Computed values

O3* → O2* + O* on Rh(111) precovered with 6.0 O/nm², supercell area of 1.01 nm² by optB88-vdW//rev-vdW-DF2 (remark: the same calculation in rev-vdW-DF2 missed its lab check on clean surfaces' barriers) -> reverse activation barrier from the separately adsorbed products 2.07 eV, energy of the transition state relative to the gas-phase reactant -2.30 eV
surface dissociation of SiI* to I* + Si* on Mo(110) precovered by silicon (16.9 atoms nm⁻²), supercell area of 1.12 nm² by optB88-vdW//rev-vdW-DF2 (remark: the same calculation in rev-vdW-DF2 missed its lab check on clean surfaces' barriers; the barrier may be too high, as the path starts above the reactants' lowest state; the saddle has no imaginary mode on a rigid slab) -> reverse activation barrier from the separately adsorbed products 0.32 eV
NH3* → NH2* + H* on Ru(0001) precovered with 5.9 NH/nm², supercell area of 1.02 nm² by r2SCAN+rVV10//rev-vdW-DF2 (remark: the same calculation in rev-vdW-DF2 missed its lab check on clean surfaces' barriers; the layer rearranges into a lower form than its reference) -> reverse activation barrier from the separately adsorbed products 1.40 eV